- CsTlClF2 (Imm2): r²SCAN+D3(BJ) harmonic average of the effective mass of holes over crystal directions 0.961 mₑ
- monoclinic ordered Cd0.75Zn0.25Te (Cm, No. 8), (001) biaxial strain, ε = -3%: GLLB-SC harmonic average of the effective mass of holes over crystal directions 0.256 mₑ